Pd<sub>3</sub>Se<sub>2</sub> [R3, no. 146], P<sub>Se</sub> defect, 1 of 14 replaced
functional: r²SCAN+SOC
near-Fermi-level density of states (DOS, window half-width ≈ 0.4 eV): 0.401 states/eV per atom

AlGa<sub>3</sub>Ca [I4mm, no. 107], (100) slab, thickness t = 8.6 Å
functional: r2SCAN
work function Φ: 4.03 eV